Calculated properties

BaMgAuSn2 in #119 / r2SCAN meta-GGA / density of states at the Fermi energy including spin-orbit interaction 0.26 per eV per atom
Sc4BiSbTe2 in P2/m / r2SCAN+rVV10 / density of states at the Fermi energy including spin-orbit interaction 0.55 per eV per atom
Sr2PdAu2 in #12 / r2SCAN meta-GGA / density of states at the Fermi energy including spin-orbit interaction 0.34 per eV per atom
CaPt5As in #148 / r2SCAN meta-GGA / density of states at the Fermi energy including spin-orbit interaction 0.56 per eV per atom